Formula, Space group, Case, Theory, Remark, Result
ZrC, Fm-3m, "Nb on Zr's site, rich limits set by the pure elements or spontaneous vacancies, ignoring other compounds", PBEsol on r2SCAN geometries, not checked against measurements, dissolution energy of Nb from bulk Nb (Zr-rich) -0.50 eV; dissolution energy of Nb from bulk Nb (C-rich) -1.47 eV
short-circuited CoSi2(001)/Hf0.5Zr0.5O2(001)/CoSi2(001) capacitor with a ferroelectric Pca2_1 film and Si-terminated electrodes, -, "8 cation planes thick, ordered alloy, fluorite-type CoSi2 strained to fit the film, abrupt single-domain model, polarization counted from cubic fluorite, with 1/2 O removed for each outermost cation at its top interface, polarized away from the top interface", RPBE on r2SCAN+rVV10 geometries, not checked against measurements; the electrode is strained by up to 5.1%, Ez in the film (+z along the out-of-plane polarization) -0.8 MV/cm
TiBr4(g) + 2 SiH3Cl(g) → TiSi2(s) + 4 HBr(g) + 2 HCl(g), -, -, ωB97M(2) with measured sublimation enthalpies and rev-vdW-DF2's formation energy of the solid, the same calculation in ωB97M-V missed its lab check, "change in enthalpy on reaction, ΔH, at 298 K 3.81 eV"
normal Si-O bond in the near-interface region of SiO2 on the polar faces of 4H-SiC, -, "1.7 Å into the amorphous SiO2 from interface 1, the Si face, (0001), of 4H-SiC against SiO2, total charge 0, reaction: among the atoms of Si-O + HF, a step that breaks F-H and forms Si-F and O-H", r²SCAN, one path at one site in one model; not checked against measurements, energy change from the isolated neutral site and gaseous HF to the initial state 0.30 eV; energy of the reaction-path end point relative to the neutral site and HF at infinite separation 1.20 eV
amorphous Ga-Zn-O with Ga:Zn = 1:2, -, "Ga atom (bonded to 5 O; 3.64 Å from the defect) at an O vacancy (charge 0; the missing O was bonded to 1 Ga and 2 Zn; nearest metals Ga at 1.5 Å, Zn at 1.5 Å, Zn at 2.1 Å, Ga at 3.2 Å and Zn at 3.4 Å)", HSE06 on r2SCAN geometries, "such values missed their lab check; a learned potential made the glass; the sign means little, as η is near 1", ⁷¹Ga quadrupolar coupling constant C_Q -9.5 MHz
c-boron arsenide, -, "bromine at an interstitial site (Br(i)), in the most stable geometry along its diffusion pathway", r²SCAN, a rival form or path lies close; not checked against measurements, "charge-state -1 relaxation volume, Fermi level pinned to the valence band edge 28.4 Å^3; relaxation volume for q = -1, EF at the CBM 29.5 Å^3"
(111)-oriented bixbyite Y2O3 with a hydroxylated surface (bridging OH: 3.1 nm⁻²), -, "band of the rock of CH3 bonded to Si (the 3rd highest in wavenumber of 3 such; one mode per cell) at the reacting site after the step O-H* + SiMe3(NMe2) → O-SiMe3* + HNMe2, supercell cross-section 1.9 nm²", rev-vdW-DF2, such values missed their lab check in r2SCAN+rVV10; the product may have lower forms, harmonic frequency 652 cm-1
Mg at the coherent interface of Ir(111) with Ru(0001), -, "one solute atom per 0.77 nm², matched at 1:1 surface cells, rotated by 0°, Ru strained by 0.5% and 0.5%", GGA-PBEsol, "the same calculation in r2SCAN missed its lab check; an idealized interface, with no sites tried inside the Ru; the conductor would break within itself first", "Rice-Wang ΔW_sep per solute, solute retained on the cleaved Ir surface (< 0 embrittling) -0.86 eV"
rutile tin dioxide, -, "nitrogen-nitrogen pair (N(O)–N(O)), charge 0, spin 1, about C2h symmetry, nucleus: Sn with 6 O at 2.04 to 2.07 Å, 4.71 Å from the atom with the most spin, mean of 2 alike", r2SCAN on HSE06 geometries, -, local spin population from Voronoi analysis -0.001 electrons
clean GaN(10-10) surface, -, "surface N atom (bonded to H and 3 Ga; level with the adsorbate-free surface's top heavy atom) beside the adsorbed product of the step N2H4 → NHNH2* + H* (N2H4 dissociates at a bond to H), coverage 1.01 × 10¹⁴ cm⁻²", PBEsol ΔSCF on r2SCAN+rVV10 geometries, "its lab check passed, but had no case like this; the product may have lower forms", BE(N 1s) relative to E_vac of the surface prior to adsorption (single-line experimental calibration) 402.88 eV; binding energy offset of the nitrogen 1s photoemission peak from the substrate's own peak 0.80 eV
(0001) surface of AlN with three fluorine atoms for every four outermost aluminum atoms, -, "C atom (bonded to 2 C and N) of intact adsorbed aniline, coverage 1.00 × 10¹⁴ cm⁻²", r2SCAN+rVV10, the slab has an unscreened polarization field; a bond of the surface opens, interatomic distance between bonded C atoms 1.41 angstrom; bonded C–N distance 1.43 angstrom; z coordinate relative to the highest non-hydrogen atom of the slab without adsorbate 0.4 angstrom
clean Pd(111), -, "N atom (in NH2; bonded to 2 H, and to 2 Pd of the surface; one of 2 alike) of the adsorbed product of the step N2H4 → NH2* + NH2* (N2H4 dissociates at its N-N bond), coverage 0.95 × 10¹⁴ cm⁻²", r2SCAN ΔSCF on r2SCAN+rVV10 geometries, the product may have lower forms, "EB(N 1s) (EF = 0, calibrated to one experimental line) 397.77 eV"
extra Y atom in fluorosilicate glass (SiOF) with 7% F, -, "q = +1 e, Fermi level in mid-gap, arithmetic mean over the global-minimum sites of the cells", r²SCAN, not checked against measurements; the glass is a bond-switching model, formation energy in the Y-rich limit (bulk Y reference) -1.30 eV; solution energy with a gas-phase Y atom as reference -5.41 eV
a-InGaZnO (In:Ga:Zn = 1:4:1), -, "Ga atom (neighbours O at 1.87, 1.88, 1.94 and 2.22 Å; H at 1.73 Å; nearest metal Zn at 2.99 Å; 1.73 Å from the defect) at an O vacancy holding two H (charge +2; as one H on metal and a hydroxyl; the missing O was bonded to 1 In, 1 Ga and 1 Zn; nearest metals Ga at 2.0 Å, In at 2.2 Å, Zn at 2.2 Å, Ga at 3.2 Å and Ga at 3.8 Å)", r²SCAN, such values missed their lab check; a learned potential made the glass, ⁷¹Ga quadrupolar coupling constant C_Q -20.8 MHz; electric field gradient asymmetry parameter 0.86
bare Cu(100), -, "ordered monolayer of the thiol C11H25NS (R-SH → RS* + ½ H2, R = 11-aminoundecyl)", optB88-vdW on rev-vdW-DF2 geometries, this kind of calculation missed its lab check; without the metal adatoms that real thiolates bind, "optimal packing density among 3.94, 4.51 and 5.26 (lowest energy per molecule) 5.26 molecules/nm²"
Co substituting for Al at the Σ9 (221)[1-10] symmetric tilt grain boundary in CsCl-type RuAl, -, 3.75 solute atoms per nm², LDA + Landauer transport, the same calculation in r2SCAN missed its lab check on pure metals' clean boundaries; what a magnetic solute adds depends strongly on the functional; may not be converged, spin-up specific resistance 2.36 fΩ m²; spin-down specific resistance 2.33 fΩ m²
α-Al2O3, R-3c, "Ga on Al's site next to Y on Al's site, charge -1, spin 1/2, about C1 symmetry, nucleus: O with 3 Al at 1.84 to 1.94 Å and 1 Ga at 1.94 Å, 1.94 Å from the atom with the most spin", HSE, this charge is never the stable one, smallest-magnitude principal value of the ¹⁷O hyperfine tensor -111 MHz; ¹⁷O principal hyperfine coupling constant (middle by magnitude) -111 MHz; principal component of A(¹⁷O) with the largest absolute value -147 MHz; core correction A1c to the ¹⁷O Fermi-contact hyperfine coupling 7.71 MHz
overall reaction WCl6(g) + 3 Al(CH3)3(g) → W(s) + 3 Al(CH3)Cl2(g) + 3 C2H6(g), -, -, ωB97M(2) with measured sublimation enthalpies, the same calculation in ωB97M-V missed its lab check, "change in enthalpy on reaction, ΔH, at 298 K -7.94 eV"
silicon-I, -, "sulfur-selenium pair (S(Si)–Se(Si)), charge +1, spin 1/2, about C3v symmetry, nucleus: S with 3 Si at 2.29 Å, part of the defect, 2.29 Å from the atom with the most spin", r2SCAN on HSE06 geometries, probably depends on the cell's size; sensitive to the k-mesh, ³³S nuclear quadrupole coupling constant 29.7 MHz; local spin population from Voronoi analysis 0.019 electrons
a-InGaZnO4 with interstitial O, -, "at a site where it rests at charge 0 as a peroxide ion, with O bonded to Ga at 2.05 Å, and O bonded to In at 2.15 Å, In at 2.21 Å, In at 2.65 Å", HSE06 (relaxed in HSE06), "a learned potential made the glass; not checked against measurements, and a related check on crystals missed; one site in one model; includes a lasting rearrangement of the glass", (-/2-) thermodynamic transition level below the conduction band edge 1.14 eV; (0/2-) thermodynamic transition level above the valence band edge 1.72 eV; (-/2-) thermodynamic transition level above the valence band edge 1.38 eV
baddeleyite-type hafnium oxide, -, "lanthanum-copper pair (La(Hf)–Cu(i)), charge +2, atom: O with 1 Cu at 1.80 Å, 2 Hf at 2.18 to 2.25 Å and 1 La at 2.46 Å, 1.8 Å from the defect", r2SCAN ΔSCF, such values missed their lab check, "O 1s BE shift due to initial-state effects, relative to the same lattice site in the pristine bulk 1.62 eV"
amorphous In-Ga-O with In:Ga = 2:1, -, "Ga atom (bonded to 5 O; 3.77 Å from the defect) at an O vacancy (charge +2; the missing O was bonded to 4 In; nearest metals In at 2.3 Å, In at 2.3 Å, In at 2.5 Å, In at 2.7 Å and Ga at 3.8 Å)", LAK on r2SCAN geometries, such values missed their lab check; a learned potential made the glass, ⁷¹Ga quadrupolar coupling constant C_Q 16.6 MHz
polar orthorhombic (Pca21) ZrO2 with Ca on 6.25% of the cation sites and compensating vacancies on 3.12% of the O sites, -, "(001) film at 0% biaxial strain, one quasi-random Zr30Ca2O62 cell, single domain, axis 1 the long one and 3 along the polarization as counted from fluorite", GGA-PBEsol, not checked against measurements; the polar phase is strongly distorted, stiffness matrix element C11 325 GPa; stiffness matrix element C22 393 GPa; stiffness matrix element C33 388 GPa; stiffness matrix element C23 133 GPa; stiffness matrix element C13 110 GPa; stiffness matrix element C12 130 GPa
amorphous Na2Si2O5, -, "one H2O molecule, at one cell's bottleneck, in a ring of 4 Na, 2 Si and 6 O atoms, centred 1.45 Å from the nearest atom of the undisturbed glass, closest contact H to O 1.53 Å", r2SCAN on r2SCAN+rVV10 geometries, "not checked against measurements; a learned potential made the glass; bonds of the glass change; for the intact gas, which may also react with the glass; a lower path may be missing", "overall permeation barrier along the optimal minimum-energy path (MEP) through the glass, referenced to the isolated gas species -0.15 eV; Ea for diffusion (highest transition state on the easiest route through the glass vs. the most stable site) 1.00 eV"
amorphous SiO2 surface carrying 4.1 × 10¹⁴ OH/cm², -, "band of the antisymmetric Si-O stretch of OH bonded to Si (mixed with the bend of OH bonded to Si; one mode per cell) at the reacting site before the step O-H* + HfCl4 → O-HfCl3* + HCl, supercell cross-section 1.5 nm²", GGA-PBEsol, "one small patch, and a learned potential made the glass", ⟨d⟩ of the stretching bonds 1.619 angstrom
clean anatase TiO2(101) surface, -, "surface Ti atom (bonded to H and 5 O; 0.7 Å below the adsorbate-free surface's top heavy atom) beside the adsorbed product of the step SiH3* → SiH2* + H* (earlier: SiH3(NiPr2) dissociates at its bond to NiPr2), coverage 0.86 × 10¹⁴ cm⁻²", r2SCAN on r2SCAN+rVV10 geometries, the product may have lower forms, initial-state Bader charge of Ti (no core hole) 2.19 e
aqueous oxidation of the Si-H bond of Si(CH3)3-H (a cluster model of hydrogen-rich SiC or SiCO) by peracetic acid, -, "concerted oxidation with 3 additional explicit waters, etchant concentration 1 mol L⁻¹", PBE0-D3(BJ)/SMD//B3LYP-D4, this method missed its lab check, "ΔGRC relative to isolated reactants (T = 25 °C) 20.9 kJ mol⁻¹; free energy of activation relative to isolated reactants at 25 °C for silicon–oxygen and hydrogen–oxygen bond formation with silicon–hydrogen and oxygen–oxygen bond cleavage and transfer of 2 H 99.9 kJ mol⁻¹; relative free energy of the product complex (PC) at 25 °C, with the sum of the isolated reactants set to zero -421.0 kJ mol⁻¹"
interstitial hydrogen near the interface between Si3N4 and Si(111), -, "5.4 Å from interface 1 in a-Si3N4, bonded to 1 N for q = +1 and to 1 Si for q = -1", HSE, one site in one model; its depth differs with its charge; this method missed its lab check, "ε(+1/-1) − E_VBM, Si 0.95 eV; separation of the Si conduction-band bottom from the +1/-1 charge-state transition level, E_CBM − ε 0.17 eV; ε(+1/-1) − E_VBM, a-Si3N4 2.42 eV; Ec − E(+1/-1), amorphous Si3N4 2.03 eV"
zinc-blende GaAs, F-43m, "vacancy of As next to interstitial H, charge 0, Cs symmetry, local vibrational mode: the highest of 3, mainly a stretch of Ga-H", RPBE at r2SCAN's lattice, the cell may be too small, "harmonic vibrational frequency (64-site supercell, single k-point) 1797 cm-1"
the reaction IrO(EtCp)* → Ir(EtCp)* + O* on Ir(100), -, -, harmonic transition-state theory on RPBE//rev-vdW-DF2, "an adsorbate's ring lies on the surface, and has nearly left its metal", log₁₀ of the forward rate constant kf (s⁻¹) at 200 °C 4.3; log₁₀ of the forward rate constant kf (s⁻¹) at 300 °C 5.8; log₁₀ of the forward rate constant kf (s⁻¹) at 400 °C 6.8
vitreous GeSe, -, "reaction Ge-Ge + H2S → Ge-SH + H-Ge of one molecule with one Ge-Ge bond, single site chosen for a low-energy TS: bond length 2.6 Å, Ge under attack bound to 2 Se and 1 Ge, departing Ge bound to 2 Se and 2 Ge with angles of 103°, 110° and 127° to that bond", rev-vdW-DF2 on r2SCAN+rVV10 geometries, not checked against measurements; a learned potential made the glass; includes a lasting rearrangement of the glass, energy of the pre-reaction complex relative to the gas-phase molecule and the bare glass 0.20 eV
amorphous In-Zn-O with In:Zn = 5:1, -, "In atom (neighbours O at 2.07, 2.13, 2.18 and 2.19 Å; H at 1.86 Å; nearest metal In at 3.18 Å; 1.86 Å from the defect) at an O vacancy holding two H (charge +2; as one H on metal and a hydroxyl; the missing O was bonded to 3 In; nearest metals In at 2.0 Å, In at 2.1 Å, In at 2.3 Å, Zn at 3.4 Å and In at 3.6 Å)", LAK ΔSCF on r2SCAN geometries, "not checked against measurements; a learned potential made the glass; without the cell's charged background, about 0.2 eV higher per unit of positive charge", ΔBE(In 3d) relative to the In mean in the defect-free film 0.51 eV